First-principles data

1. AlH3(N(CH3)3) adsorbed on Al-terminated RuAl(100) precovered with 2.5 Me-amd per nm², 1.61 nm² cell, Me-amd: N,N'-dimethylacetamidinate: rev-vdW-DF2 net Bader charge of the adsorbate -0.70 e, adsorption-induced work function shift Δφ -0.24 eV, maximum harmonic vibrational wavenumber of the adsorbate 3061 1/cm
2. OOH adsorbed on the (0001) surface of Ru precovered with 1.9 chd per nm², 1.59 nm² cell, chd: 1,3-cyclohexadiene: rev-vdW-DF2 (remark: an adsorbed state may be short-lived) net Bader charge of the adsorbate -0.57 e, adsorption-induced work function shift Δφ 0.42 eV, maximum harmonic vibrational wavenumber of the adsorbate 3237 1/cm
3. adsorbed Si2Cl6 on rutile TiO2(110) after chlorination to 2.6 terminal plus 2.6 bridging Cl per nm², molecular adsorption, coverage 0.87 nm⁻²: r2SCAN+rVV10 (remark: some Bader basins are ill defined) net Bader charge of the adsorbate 0.02 e
4. CH3CH2I/Mo(110) with 2.3 acac nm⁻² preadsorbed, 1.75 nm² cell, acac: acetylacetonate: rev-vdW-DF2 (remark: the layer has a lower arrangement that the search missed) net Bader charge of the adsorbate -0.09 e, adsorption-induced work function shift Δφ -0.27 eV, maximum harmonic vibrational wavenumber of the adsorbate 3043 1/cm
5. Co(0001) with adsorbed CH3NC(CH3)O: rev-vdW-DF2 net Bader charge of the adsorbate -0.55 e, work-function difference between the surface with and without the adsorbate, one adsorbate per 0.85 nm² -1.25 eV, maximum harmonic vibrational wavenumber of the adsorbate 3067 1/cm
6. AlH(CH3)2Cl surface species on a NiAl(100) slab with aluminum termination: rev-vdW-DF2 (remark: a bond is so stretched that an adsorbate may be little more than its pieces; some starts fell apart, so it may be short-lived) net Bader charge of the adsorbate -1.77 e, work-function difference between the surface with and without the adsorbate, one adsorbate per 1.0 nm² 0.06 eV, maximum harmonic vibrational wavenumber of the adsorbate 3031 1/cm
7. C2H5 adsorbed on Ir(111) precovered with 3.1 acac per nm², 1.61 nm² cell, acac: acetylacetonate: rev-vdW-DF2 (remark: the layer rearranges into a higher form than its reference, and a lower one may exist; the layer has a lower arrangement that the search missed; the search may have missed a lower arrangement of the layer) net Bader charge of the adsorbate -0.14 e, adsorption-induced work function shift Δφ 0.05 eV, maximum harmonic vibrational wavenumber of the adsorbate 3087 1/cm
8. Ni(Me-amd) adsorbed on Si-terminated NiSi2(111) precovered with 15.6 Ni per nm², 1.15 nm² cell, Me-amd: N,N'-dimethylacetamidinate: rev-vdW-DF2 net Bader charge of the adsorbate -0.16 e, adsorption-induced work function shift Δφ -0.96 eV, maximum harmonic vibrational wavenumber of the adsorbate 3057 1/cm